Simulation summary

r2SCAN on r2SCAN+rVV10 geometries predicts that a C atom (bonded to 3 C) of intact adsorbed Ru(EtCp)2 on NiSi(010) (clean surface, Pnma indexing, b = shortest axis) (coverage 0.44 per nm²) (remark: the thin slab distorts; the surface is metastable, as it has a lower form; partly dissociated, with a bond stretched by over 18%) has a Bader atomic charge q(C) in the electronic ground state of -0.07 e, a final-state partial charge on C from Bader analysis, including the charge of the core hole of -1.19 e and an increase in the adsorbate's Bader electron population with the core hole (an overestimate of the charge transfer) of 0.74.

r²SCAN gives Cᵢ diffusion in Nb₂N (niobium nitride) (P-31m, no. 162) (at rest C takes a site of N and pushes that atom out, at the highest saddle for diffusion in three dimensions, C next to 4 Nb, host N displaced off the lattice sites) a net Bader charge of carbon of -1.58 e and a volume of the C atom's Bader basin of 11.4 Å³.

r2SCAN on r2SCAN+rVV10 geometries gives a C atom (bonded to O and Co, and to 3 Mo of the surface; one of 2 alike) of intact adsorbed Co(CO)3(NO) on adsorbate-free Mo(110) (coverage 0.89 per nm²) a Bader atomic charge q(C) in the electronic ground state of -0.01 e, a final-state partial charge on C from Bader analysis, including the charge of the core hole of -0.60 e and an increase in the adsorbate's Bader electron population with the core hole (an overestimate of the charge transfer) of 1.05.

r²SCAN predicts that brittle cleavage on a (111) plane containing an interstitial carbon layer in CoSi₂ (cobalt silicide) (Fm-3m, no. 225) (fluorite-type structure, 2.05 C per nm² or 1 per 4 primitive cells of the plane, neutral cell, cut between atomic planes 1.53 Å apart, with Si outermost on both sides, with C in the crystal before cleaving) has a net Bader charge of carbon of -1.92 e, a shortest carbon-silicon distance of 1.758 Å and an expansion perpendicular to the sheet of 0.14 Å.

r2SCAN on r2SCAN+rVV10 geometries predicts that a C atom (bonded to H and 2 C, and to Ru of the surface; one of 4 alike) of intact adsorbed (benzene)(1,3-cyclohexadiene)ruthenium on bare Ru(0001) (coverage 0.99 per nm²) (remark: partly dissociated, with a bond stretched by over 18%) has a Bader atomic charge q(C) in the electronic ground state of -0.10 e, a final-state partial charge on C from Bader analysis, including the charge of the core hole of -1.16 e, an increase in the adsorbate's Bader electron population with the core hole (an overestimate of the charge transfer) of 0.91 and a max–min spread in initial-state C 1s chemical shifts among like atoms of 0.39 eV.

r²SCAN predicts that lithium in an interstitial position neighboring carbon substituting for oxygen in quartz (SiO₂) (P3₂21, no. 154) (charge -1, atom: C with 3 Si at 1.75 to 1.77 Å, part of the defect) has a ground-state q_Bader(C) of -2.73 e.

r2SCAN on r2SCAN+rVV10 geometries gives a C atom (in C4H10AlO; bonded to H, O and 2 C) of the adsorbed product of the step O-H* + AlMe2(OiPr) → O-AlMe(OiPr)* + CH4 on hydroxylated anatase TiO₂ (001) facet with 4.7 singly coordinated OH groups per nm² (coverage 0.78 per nm²) (remark: the real surface's full reconstruction is left out; the product may have lower forms) a Bader atomic charge q(C) in the electronic ground state of 0.48 e, a final-state partial charge on C from Bader analysis, including the charge of the core hole of -0.58 e and an increase in the adsorbate's Bader electron population with the core hole (an overestimate of the charge transfer) of 0.10.

r2SCAN on r2SCAN+rVV10 geometries predicts that a C atom (bonded to 2 O, and to O of the surface) of intact adsorbed CO2 on (0001)-oriented wurtzite-phase ZnO, surface-hydroxylated to 5.6 bridging OH groups/nm² (coverage 0.92 per nm²) (remark: the slab has an unscreened polarization field; a bond of the surface opens) has a Bader atomic charge q(C) in the electronic ground state of 2.27 e.

r2SCAN on r2SCAN+rVV10 geometries gives a C atom (in C5CrO5; bonded to O and Cr; C-O 1.14 Å, C-Cr 1.93 Å; one of 4 alike) of the adsorbed product of the step Cr(CO)6 → Cr(CO)5* + CO on hydroxyl-covered monoclinic HfO₂(-111) with OH densities of 2.3 nm⁻² (terminal) and 2.3 nm⁻² (bridging) (coverage 0.76 per nm²) (remark: the product may have lower forms) a Bader atomic charge q(C) in the electronic ground state of 0.96 e and a max–min spread in initial-state C 1s chemical shifts among like atoms of 0.13 eV.

r2SCAN on r2SCAN+rVV10 geometries gives a C atom (bonded to 2 H, C and S) of intact adsorbed EtSH on uncovered (111) face of In₂O₃ in its bixbyite form (coverage 0.56 per nm²) (remark: at best metastable, as a reacted form is lower) a Bader atomic charge q(C) in the electronic ground state of -0.10 e, a final-state partial charge on C from Bader analysis, including the charge of the core hole of -1.09 e and an increase in the adsorbate's Bader electron population with the core hole (an overestimate of the charge transfer) of 0.20.

r2SCAN on r2SCAN+rVV10 geometries predicts that a C atom (in C8H18N2Ni; bonded to 2 N and C) of the adsorbed product of the step Si-H* + Ni(iPr-amd)2 → Si-Ni(iPr-amd)* + HiPr-amd (iPr-amd = N,N'-diisopropylacetamidinato) on silicon (100) surface in the 2×1 reconstruction with one hydrogen atom bonded to each dimer atom (coverage 0.85 per nm²) (remark: the product may have lower forms) has a Bader atomic charge q(C) in the electronic ground state of 1.20 e.

r²SCAN predicts that magnesium substituting for silicon neighboring chlorine substituting for carbon in 4H-SiC (4H polytype, charge -1, on the C site with 4 Si at 1.88 to 1.90 Å and the Si site with 4 C at 1.88 to 1.89 Å) has an average Bader charge of 3 C atoms 2.5 Å from the defect center of -2.76 e, an average Bader charge of 2 Si atoms 2.8 Å from the defect center of 2.71 e, a q_Bader(Si) for one atom 3.1 Å from the defect center of 1.89 e, an average Bader charge of 2 Si atoms 3.2 Å from the defect center of 2.76 e, an average Bader charge of 2 C atoms 3.8 Å from the defect center of -2.74 e and an average Bader charge of 3 Si atoms 3.8 Å from the defect center of 2.74 e.

r2SCAN on r2SCAN+rVV10 geometries predicts that a C atom (in C6O5W; bonded to W, and to N of the surface) of reacted W(CO)6 (split into C6O5W (on Al and N) and O (on Al)) on clean (10-10) surface of AlN (coverage 1.08 per nm²) (remark: other products may be lower) has a Bader atomic charge q(C) in the electronic ground state of 0.64 e.

r2SCAN on r2SCAN+rVV10 geometries predicts that a C atom (in CH3; bonded to 3 H, and to Au of the surface) of the adsorbed product of the step AlMe3 → AlMe2* + Me* on adsorbate-free Au(111) (coverage 0.86 per nm²) (remark: the real surface's full reconstruction is left out; the product may have lower forms) has a Bader atomic charge q(C) in the electronic ground state of -0.16 e, a final-state partial charge on C from Bader analysis, including the charge of the core hole of -1.10 e and an increase in the adsorbate's Bader electron population with the core hole (an overestimate of the charge transfer) of 0.77.

r2SCAN on r2SCAN+rVV10 geometries predicts that a C atom (bonded to 3 H and Si; C-Si 1.87 Å) of intact adsorbed SiMe2(NMe2)2 on amorphous Al₂O₃ with 7.2 F atoms/nm² (coverage 0.90 per nm²) (remark: one small patch, and a learned potential made the glass; the surface is metastable, as it has a lower form) has a Bader atomic charge q(C) in the electronic ground state of -0.80 e, a final-state partial charge on C from Bader analysis, including the charge of the core hole of -1.42 e and an increase in the adsorbate's Bader electron population with the core hole (an overestimate of the charge transfer) of 0.09.

r2SCAN on r2SCAN+rVV10 geometries predicts that a C atom (bonded to H and 2 C; one of 3 alike) of intact adsorbed pyridine on Cl:Si₀.₅Ge₀.₅(100)-(2×1) with both atoms of every dimer singly Cl-terminated (coverage 0.82 per nm²) (remark: one random arrangement of the alloy; a bond of the surface opens; less sure, as electrons probably drifted into a level that the hole pulls down) has a final-state partial charge on C from Bader analysis, including the charge of the core hole of -1.24 e and an increase in the adsorbate's Bader electron population with the core hole (an overestimate of the charge transfer) of 0.27.

r2SCAN on r2SCAN+rVV10 geometries gives a C atom (in C12H35HfN4; bonded to 2 H, N and C; one of 4 alike) of reacted Hf(NEtMe)4 (turned into C12H35HfN4 (with H3 from the slab, on O)) on (111)-oriented TiN with O on every N site of the next growth layer and H attached to one of every three such O atoms (coverage 0.62 per nm²) (remark: an idealized termination; other products may be lower; the hole is probably overscreened in this small cell) a final-state partial charge on C from Bader analysis, including the charge of the core hole of -0.79 e and an increase in the adsorbate's Bader electron population with the core hole (an overestimate of the charge transfer) of 0.54.

r2SCAN on r2SCAN+rVV10 geometries predicts that a C atom (in CH3; bonded to 3 H, and to C of the surface) of reacted SiMe3(NMe2) (split into C4H12NSi (on C) and CH3 (on C)) on bare (100) face of diamond, reconstructed 2×1 with symmetric dimers (coverage 0.99 per nm²) (remark: other products may be lower) has a Bader atomic charge q(C) in the electronic ground state of -0.01 e, a final-state partial charge on C from Bader analysis, including the charge of the core hole of -1.15 e and an increase in the adsorbate's Bader electron population with the core hole (an overestimate of the charge transfer) of 0.62.

r2SCAN on r2SCAN+rVV10 geometries predicts that a C atom (in C6H18N3Ti; bonded to 3 H and N; one of 6 alike) of the adsorbed product of the step O-H* + Ti(NMe2)4 → O-Ti(NMe2)3* + HNMe2 on hydroxylated m-ZrO₂(-111) at a bridging OH coverage of 4.5 nm⁻² (coverage 0.75 per nm²) (remark: the product may have lower forms) has a Bader atomic charge q(C) in the electronic ground state of 0.35 e, a final-state partial charge on C from Bader analysis, including the charge of the core hole of -0.77 e, an increase in the adsorbate's Bader electron population with the core hole (an overestimate of the charge transfer) of 0.16 and a max–min spread in initial-state C 1s chemical shifts among like atoms of 0.38 eV.

r2SCAN on r2SCAN+rVV10 geometries predicts that a C atom (bonded to 3 H and B; one of 3 alike) of intact adsorbed BMe3 on Ir(111), with a quarter layer of O in fcc hollows (2×2) (coverage 0.98 per nm²) has a Bader atomic charge q(C) in the electronic ground state of -0.59 e, a final-state partial charge on C from Bader analysis, including the charge of the core hole of -1.33 e and an increase in the adsorbate's Bader electron population with the core hole (an overestimate of the charge transfer) of 0.27.

r2SCAN on r2SCAN+rVV10 geometries gives a C atom (bonded to 3 H and C; 3.5 Å above the adsorbate-free surface's top heavy atom; one of 3 alike) of intact adsorbed SiH2(NEt2)2 on clean β-Si₃N₄(0001) slab (coverage 0.67 per nm²) (remark: the surface is metastable, as it has a lower form; partly dissociated, with a bond stretched by over 18%; at best metastable, as a reacted form is lower) a Bader atomic charge q(C) in the electronic ground state of 0.04 e, a final-state partial charge on C from Bader analysis, including the charge of the core hole of -1.10 e, an increase in the adsorbate's Bader electron population with the core hole (an overestimate of the charge transfer) of 0.14 and a max–min spread in initial-state C 1s chemical shifts among like atoms of 0.06 eV.

r²SCAN predicts that an additional C atom in a-Ru₈₀P₂₀ (in one cell, at the highest saddle of the easiest endless path, with nearby atoms Ru 1.87, Ru 1.91, Ru 2.09, Ru 2.16, Ru 2.26, Ru 2.36 Å away) (remark: a learned potential made the glass) has a Bader effective charge of C of -0.75 e, a partial atomic volume Ω_C (rough estimate) of 9.2 Å³ and a maximum host-atom displacement d_max (found for ruthenium) of 0.64 Å.

r2SCAN on r2SCAN+rVV10 geometries gives a C atom (in C5H7O2, which has no bond to the surface; bonded to 3 H and C; one of 2 alike) of reacted acetylacetone (enol) (split into C5H7O2 (with no bond to the surface) and H (on N)) on GaN(10-10), with one NH2 on each top Ga and one H on each top N (coverage 1.01 per nm²) (remark: other products may be lower) a Bader atomic charge q(C) in the electronic ground state of -0.07 e, a final-state partial charge on C from Bader analysis, including the charge of the core hole of -1.12 e and an increase in the adsorbate's Bader electron population with the core hole (an overestimate of the charge transfer) of 0.09.

r2SCAN on r2SCAN+rVV10 geometries predicts that a C atom (bonded to 3 H and Ga) of intact adsorbed GaMe3 on bare cubic TaN(100), distorted (coverage 0.65 per nm²) (remark: the thin slab distorts; the surface is metastable, as it has a lower form) has a Bader atomic charge q(C) in the electronic ground state of -0.38 e, a final-state partial charge on C from Bader analysis, including the charge of the core hole of -1.23 e and an increase in the adsorbate's Bader electron population with the core hole (an overestimate of the charge transfer) of 0.40.

r²SCAN gives C trapped at a vacancy of Si in ZrSi2 (Cmcm) (the lowest of the inequivalent Si sites, C next to 2 Si) a net Bader charge of carbon of -2.05 e and a volume of the C atom's Bader basin of 16.1 Å³.

r2SCAN on r2SCAN+rVV10 geometries predicts that a C atom (in C12H29N3Ta; bonded to 3 H and C; one of 7 alike) of the adsorbed product of the step O-H* + Ta(NtBu)(NEt2)3 → O-Ta(NtBu)(NEt2)2* + HNEt2 on (0001)-oriented hexagonal La₂O₃ with a hydroxylated surface carrying 10.0 OH sites per nm² (coverage 0.83 per nm²) (remark: one of several forms of this termination; the surface is metastable, as it has a lower form; the product may have lower forms) has a Bader atomic charge q(C) in the electronic ground state of -0.03 e and a max–min spread in initial-state C 1s chemical shifts among like atoms of 0.61 eV.

r2SCAN on r2SCAN+rVV10 geometries predicts that a C atom (in C6H18N3Ti; bonded to 3 H and N; 2.9 Å above the adsorbate-free surface's top heavy atom) of reacted TiCp(NMe2)3 (split into C6H18N3Ti (on Si and Ti) and C5H5 (on Ti)) on clean (001) face of TiSi₂ in the C54 structure (coverage 0.64 per nm²) (remark: the thin slab distorts; the surface is metastable, as it has a lower form; other products may be lower) has a Bader atomic charge q(C) in the electronic ground state of 0.29 e, a final-state partial charge on C from Bader analysis, including the charge of the core hole of -0.81 e and an increase in the adsorbate's Bader electron population with the core hole (an overestimate of the charge transfer) of 0.67.

r2SCAN on r2SCAN+rVV10 geometries gives a C atom (in C8H13Pt; bonded to 3 C and Pt) of the adsorbed product of the step Pt(MeCp)Me3 → Pt(MeCp)Me2* + Me* on adsorbate-free Al(111) (coverage 0.91 per nm²) (remark: the product may have lower forms; a charge-transfer final state, so the main line may lie higher) a final-state partial charge on C from Bader analysis, including the charge of the core hole of -1.21 e and an increase in the adsorbate's Bader electron population with the core hole (an overestimate of the charge transfer) of 0.54.

r2SCAN on r2SCAN+rVV10 geometries gives a C atom (in CH3; bonded to 3 H, and to 3 Ta of the surface; one of 2 alike) of the adsorbed product of the step AlMe2* → AlMe* + Me* (earlier: AlMe3 monomer dissociates at its bond to Me) on adsorbate-free Ta(110) (coverage 0.81 per nm²) (remark: the product may have lower forms) a Bader atomic charge q(C) in the electronic ground state of -0.69 e, a final-state partial charge on C from Bader analysis, including the charge of the core hole of -1.36 e, an increase in the adsorbate's Bader electron population with the core hole (an overestimate of the charge transfer) of 0.59 and a max–min spread in initial-state C 1s chemical shifts among like atoms of 0.05 eV.

r2SCAN on r2SCAN+rVV10 geometries gives a C atom (bonded to H, 2 C and Ru; C-C 1.41 to 1.43 Å, C-Ru 2.27 Å; one of 5 alike) of intact adsorbed RuCp2 on adsorbate-free Rh(111) (coverage 1.01 per nm²) (remark: partly dissociated, with a bond stretched by over 18%; at best metastable, as a reacted form is lower) a Bader atomic charge q(C) in the electronic ground state of -0.09 e, a final-state partial charge on C from Bader analysis, including the charge of the core hole of -1.25 e, an increase in the adsorbate's Bader electron population with the core hole (an overestimate of the charge transfer) of 0.82 and a max–min spread in initial-state C 1s chemical shifts among like atoms of 0.25 eV.

r2SCAN on r2SCAN+rVV10 geometries gives a C atom (bonded to 3 H and Al) of intact adsorbed AlMe2Cl on adsorbate-free W(110) (coverage 0.88 per nm²) (remark: at best metastable, as a reacted form is lower) a Bader atomic charge q(C) in the electronic ground state of -0.77 e, a final-state partial charge on C from Bader analysis, including the charge of the core hole of -1.36 e and an increase in the adsorbate's Bader electron population with the core hole (an overestimate of the charge transfer) of 0.68.

r2SCAN on r2SCAN+rVV10 geometries gives a C atom (in CH3; bonded to 3 H, and to In of the surface) of the adsorbed product of the step InMe3 → InMe2* + Me* on bare InP(110) (coverage 0.68 per nm²) (remark: the product may have lower forms) a Bader atomic charge q(C) in the electronic ground state of -0.32 e, a final-state partial charge on C from Bader analysis, including the charge of the core hole of -1.23 e and an increase in the adsorbate's Bader electron population with the core hole (an overestimate of the charge transfer) of 0.42.